DFT results

Task: estimate the r2SCAN+U result for TlCuPdF5 [Imma].
Answer: modulus of the Cu atomic spin moment with SO coupling 0.81 μ_B

Q: What does r²SCAN give for Na₂Ag₂US₄ [C2/m, monoclinic]?
A: The modulus of the U atomic spin moment with SO coupling is 1.79 μ_B and the total spin magnetic moment with spin-orbit coupling is 1.88 μB per formula unit.

Task: estimate the r2SCAN+U result for Pb2MnUO6 [C2/m].
Answer: modulus of the Mn atomic spin moment with SO coupling 4.22 μ_B, modulus of the U atomic spin moment with SO coupling 0.15 μ_B and total spin magnetic moment with spin-orbit coupling 4.98 μB per formula unit

Task: estimate the r²SCAN result for MnAu6Zn2 [C2/c].
Answer: modulus of the Mn atomic spin moment with SO coupling 4.25 μ_B